Computed values

MACE-MPA-0 (machine-learned potential) run on tetragonal Ni₄Nb (I4/m, no. 87) finished: V/N = 12.2 Å3/atom
DFT-r2SCAN run on triclinic GaLiGeSeS₃ (P1, no. 1) finished: low-frequency dielectric constant = 7.8
DFT-r2SCAN run on trigonal RhLiRbCsBr₆ (P3m1, no. 156), (112̄0)-plane biaxial strain: +3% finished: lowest q = 0 optical phonon frequency ν_opt (minus sign if imaginary) = 31.40 cm-1, mean clamped-ion dielectric constant = 3.274, directionally averaged long-wavelength refractive index = 1.810
r2SCAN+rVV10 run on tetragonal Ru₄FeMnHf₂ (I4/mmm, no. 139) finished: density of states within about 0.2 eV of the Fermi energy = 0.533 states/eV per atom, spin polarisation near the Fermi level = 65.44 %, maximum site-projected spin moment = 3.711 μB